First-principles data

r²SCAN predicts that AlGaO₄Zn (space group #74) has a percentage change in lattice constant a for a volume change of 1% of 0.36, a percentage b-axis strain at 1% volumetric strain of 0.32 and a percent change in lattice parameter c per 1% change in volume of 0.32.

r²SCAN gives GeNi₂Si (space group #11) a percentage change in lattice constant a for a volume change of 1% of 0.24, a percentage b-axis strain at 1% volumetric strain of 0.31 and a percent change in lattice parameter c per 1% change in volume of 0.45.

r²SCAN gives HfCuGe2 (space group P4/nmm) a percentage change in lattice constant a for a volume change of 1% of 0.30 and a percent change in lattice parameter c per 1% change in volume of 0.40.

r²SCAN gives Gd3ScO6 (space group Cmc21) a percentage change in lattice constant a for a volume change of 1% of 0.37, a percentage b-axis strain at 1% volumetric strain of 0.35 and a percent change in lattice parameter c per 1% change in volume of 0.28.

r2SCAN+rVV10 gives Sc₂Se₂Te (space group #71) a percentage change in lattice constant a for a volume change of 1% of 0.27, a percentage b-axis strain at 1% volumetric strain of 0.19 and a percent change in lattice parameter c per 1% change in volume of 0.54.

r²SCAN predicts that NiPt₃ (space group #139) (remark: In frozen waves, with the same functional and other k-points, the mode nearest to the one at 110 cm⁻¹ lies at 100, so that frequency is doubtful) has a percentage change in lattice constant a for a volume change of 1% of 0.35 and a percent change in lattice parameter c per 1% change in volume of 0.31.

r2SCAN+rVV10 predicts that trigonal Te (space group P3121) has a percentage change in lattice constant a for a volume change of 1% of 0.53 and a percent change in lattice parameter c per 1% change in volume of -0.06.

r2SCAN+rVV10 predicts that SnB2O3F2 (space group P31m) has a percentage change in lattice constant a for a volume change of 1% of 0.13 and a percent change in lattice parameter c per 1% change in volume of 0.75.

r2SCAN+rVV10 gives AsIn₄P₃ (space group #38) a percentage change in lattice constant a for a volume change of 1% of 0.34, a percentage b-axis strain at 1% volumetric strain of 0.34 and a percent change in lattice parameter c per 1% change in volume of 0.32.

r²SCAN gives AlHf₃N (space group #63) a percentage change in lattice constant a for a volume change of 1% of 0.29, a percentage b-axis strain at 1% volumetric strain of 0.39 and a percent change in lattice parameter c per 1% change in volume of 0.32.

r²SCAN predicts that monoclinic O₇P₂Si has a percentage change in lattice constant a for a volume change of 1% of 0.37, a percentage b-axis strain at 1% volumetric strain of 0.31 and a percent change in lattice parameter c per 1% change in volume of 0.33.

r²SCAN predicts that hexagonal Y(OH)3 (space group P63/m) has a percentage change in lattice constant a for a volume change of 1% of 0.44 and a percent change in lattice parameter c per 1% change in volume of 0.12.

r²SCAN predicts that α-BMo has a percentage change in lattice constant a for a volume change of 1% of 0.33 and a percent change in lattice parameter c per 1% change in volume of 0.34.

r2SCAN+rVV10 predicts that BeHg₄Se₅ (space group #82) has a percentage change in lattice constant a for a volume change of 1% of 0.36 and a percent change in lattice parameter c per 1% change in volume of 0.28.

r2SCAN+rVV10 predicts that Cl₂ORu (space group #71) has a percentage change in lattice constant a for a volume change of 1% of 0.03, a percentage b-axis strain at 1% volumetric strain of 0.04 and a percent change in lattice parameter c per 1% change in volume of 0.93.

r2SCAN+rVV10 predicts that AuCsO (space group #139) has a percentage change in lattice constant a for a volume change of 1% of 0.34 and a percent change in lattice parameter c per 1% change in volume of 0.32.

r²SCAN gives cotunnite HfO₂ a percentage change in lattice constant a for a volume change of 1% of 0.22, a percentage b-axis strain at 1% volumetric strain of 0.45 and a percent change in lattice parameter c per 1% change in volume of 0.33.

r²SCAN predicts that YCoAl2 (space group Cmcm) has a percentage change in lattice constant a for a volume change of 1% of 0.21, a percentage b-axis strain at 1% volumetric strain of 0.54 and a percent change in lattice parameter c per 1% change in volume of 0.25.

r²SCAN gives Mg₂N₂Zn (space group #139) a percentage change in lattice constant a for a volume change of 1% of 0.39 and a percent change in lattice parameter c per 1% change in volume of 0.21.

r²SCAN gives Li2PtO3 (space group C2/m) a percentage change in lattice constant a for a volume change of 1% of 0.26, a percentage b-axis strain at 1% volumetric strain of 0.26 and a percent change in lattice parameter c per 1% change in volume of 0.46.

r²SCAN gives BaSn₂ (space group #164) a percentage change in lattice constant a for a volume change of 1% of 0.24 and a percent change in lattice parameter c per 1% change in volume of 0.51.

r²SCAN gives CrCs₂O₄ (space group #62) a percentage change in lattice constant a for a volume change of 1% of 0.30, a percentage b-axis strain at 1% volumetric strain of 0.33 and a percent change in lattice parameter c per 1% change in volume of 0.37.

r²SCAN predicts that B₂Dy₃Ni₁₃ (space group #191) has a percentage change in lattice constant a for a volume change of 1% of 0.36 and a percent change in lattice parameter c per 1% change in volume of 0.28.

r2SCAN+rVV10 gives Ba₄Bi₂O (space group #107) a percentage change in lattice constant a for a volume change of 1% of 0.28 and a percent change in lattice parameter c per 1% change in volume of 0.43.

r²SCAN gives SmZn12 (space group I4/mmm) a percentage change in lattice constant a for a volume change of 1% of 0.31 and a percent change in lattice parameter c per 1% change in volume of 0.38.

r²SCAN predicts that AlB₆Cr₄ (space group #65) has a percentage change in lattice constant a for a volume change of 1% of 0.28, a percentage b-axis strain at 1% volumetric strain of 0.31 and a percent change in lattice parameter c per 1% change in volume of 0.41.

r²SCAN gives orthorhombic MgGeN2 (space group Pna21) a percentage change in lattice constant a for a volume change of 1% of 0.34, a percentage b-axis strain at 1% volumetric strain of 0.31 and a percent change in lattice parameter c per 1% change in volume of 0.36.

r²SCAN predicts that In₂NSr₄ (space group #141) has a percentage change in lattice constant a for a volume change of 1% of 0.30 and a percent change in lattice parameter c per 1% change in volume of 0.41.

r²SCAN gives bilayer ruthenate Ca₃O₇Ru₂ (remark: In frozen waves, with the same functional and other k-points, the mode nearest to the one at 399i cm⁻¹ lies at 101, so that frequency is doubtful) a percentage change in lattice constant a for a volume change of 1% of 0.30, a percentage b-axis strain at 1% volumetric strain of 0.39 and a percent change in lattice parameter c per 1% change in volume of 0.31.

r²SCAN predicts that In₃N₂Sc₇ (space group #65) has a percentage change in lattice constant a for a volume change of 1% of 0.31, a percentage b-axis strain at 1% volumetric strain of 0.42 and a percent change in lattice parameter c per 1% change in volume of 0.27.

r²SCAN predicts that ZrRhGa (space group P-62m) has a percentage change in lattice constant a for a volume change of 1% of 0.23 and a percent change in lattice parameter c per 1% change in volume of 0.55.

r²SCAN gives Ca₃O₇Si₂ (space group #46) a percentage change in lattice constant a for a volume change of 1% of 0.41, a percentage b-axis strain at 1% volumetric strain of 0.27 and a percent change in lattice parameter c per 1% change in volume of 0.32.